orthorhombic YZrCu₂ (No. 38)
functional: HSE06
N(E) within ~0.2 eV of EF: 0.835 states/eV per atom
Fermi velocity averaged over the Fermi surface: 2.326 10⁵ m/s

tetragonal ScZrV₂P₂ (No. 107)
functional: OFR2
N(E) within ~0.2 eV of EF: 0.400 states/eV per atom

orthorhombic TiCuB (No. 63), -1.5% equibiaxial strain in (001)
functional: r²SCAN+D3(BJ)
N(E) within ~0.2 eV of EF: 0.320 states/eV per atom
energy difference ΔE with respect to the unstrained lattice: 6.224 meV per atom
mean in-plane stress (negative in compression): -6.373 GPa

BaRhAu2 (R-3m), on the lattice of BaRhCu2
functional: PBEsol
N(E) within ~0.2 eV of EF: 0.687 states/eV per atom
Fermi velocity averaged over the Fermi surface: 3.904 10⁵ m/s
orientationally averaged unscreened plasma frequency: 4.067 eV
basal-plane Drude plasma energy ħω_p: 4.575 eV
unscreened plasma frequency along c: 2.787 eV
ρ0λ averaged over transport directions: 13.30 10⁻¹⁶ Ω m²

Cu2In (Fd-3m)
functional: AM05+SOC
remark: doubtful: the average over energy may be far from the value at the Fermi level itself, and can even change the other way
N(E) within ~0.2 eV of EF: 0.239 states/eV per atom

zincblende nickel mononitride
functional: LDA
N(E) within ~0.2 eV of EF: 0.855 states/eV per atom
Fermi velocity averaged over the Fermi surface: 5.055 10⁵ m/s

MoSi2-type Ti₂Pd, +1.5% equibiaxial strain in (110)
functional: WC
N(E) within ~0.2 eV of EF: 0.674 states/eV per atom
Fermi velocity averaged over the Fermi surface: 3.913 10⁵ m/s

orthorhombic MoWO₅ (No. 38)
functional: HSE06
N(E) within ~0.2 eV of EF: 0.246 states/eV per atom

tetragonal V₄Al₃ (No. 139)
functional: rSCAN
N(E) within ~0.2 eV of EF: 0.534 states/eV per atom

rocksalt gallium monotelluride, [111] axis strained by -3%, remaining dimensions unchanged
functional: revTPSS
N(E) within ~0.2 eV of EF: 0.381 states/eV per atom
Fermi velocity averaged over the Fermi surface: 11.79 10⁵ m/s
energy difference ΔE with respect to the unstrained lattice: 5.420 meV per atom
tension-positive uniaxial stress: -2.303 GPa

orthorhombic La₂AgCu (No. 38)
functional: LDA
N(E) within ~0.2 eV of EF: 0.909 states/eV per atom
Fermi velocity averaged over the Fermi surface: 2.801 10⁵ m/s

orthorhombic RuIn₂ (No. 70)
functional: HSE06
N(E) within ~0.2 eV of EF: 0.086 states/eV per atom